First-principles data

compound, case, functional, remark, filled Kohn-Sham defect level of H relative to the conduction band minimum (CBM) in the -1 charge state [eV]
"H_i defect in amorphous In-Al-Zn oxide, cation ratio In:Al:Zn = 3:1:2", average over sites, HSE06, "a learned potential made the glass; probably too shallow; leaves out levels buried in the valence band, so may be too shallow", -1.91